Simulation summary

Within r2SCAN, La interstitial in a-Ta39Al14N47 (largest-void insertion with ionic relaxation, mean of the per-site values) (remark: a learned potential made the glass) is found to have a Bader charge of La (at the easiest hop's saddle) of 1.64 e, a Bader volume of La (at the easiest hop's saddle) of 19.2 Å³, a magnetic moment of La (at the easiest hop's saddle) of 0 μB and a distance from La to its nearest atom (at the easiest hop's saddle) of 2.37 Å.
Within r2SCAN, vacancy-mediated migration of La in molybdenum carbide Mo2C in No. 60 (substituting for Mo, with an Mo vacancy partner, cell setting a < c < b) is found to have a Bader charge of La (at the transition state) of 1.23 e, a magnetic moment of La (at the transition state) of 0 μB, a relaxation volume (at the transition state) of 11.2 Å³, a shortest La-C distance (at the transition state) of 2.36 Å and a shortest La-Mo distance (at the transition state) of 2.85 Å.
Within r2SCAN, an extra La atom in amorphous Ni50Zr50 (relaxed from the largest voids, mean over sites) (remark: a learned potential made the glass) is found to have a Bader charge of La (at the easiest hop's saddle) of 0.65 e, a Bader volume of La (at the easiest hop's saddle) of 22.4 Å³, a magnetic moment of La (at the easiest hop's saddle) of 0 μB and a distance from La to its nearest atom (at the easiest hop's saddle) of 2.58 Å.
Vacancy-mediated migration of La in cobalt silicide CoSi2 in No. 225 (occupying the Si lattice site, associated with a missing Si atom) was studied in r2SCAN (remark: a structure wasn't relaxed in its final electronic state), where its Bader charge of La (in the lowest state) equals 1.49 e, its magnetic moment of La (in the lowest state) equals 0 μB, its relaxation volume (in the lowest state) equals 5.0 Å³, its shortest La-Si distance (in the lowest state) equals 3.05 Å and its shortest La-Co distance (in the lowest state) equals 3.15 Å.
Within r2SCAN, an extra La atom in amorphous NbN (relaxed from the largest voids, mean over sites) (remark: a learned potential made the glass) is found to have a Bader charge of La (at the easiest hop's saddle) of 1.50 e, a Bader volume of La (at the easiest hop's saddle) of 19.1 Å³, a magnetic moment of La (at the easiest hop's saddle) of 0 μB and a distance from La to its nearest atom (at the easiest hop's saddle) of 2.44 Å.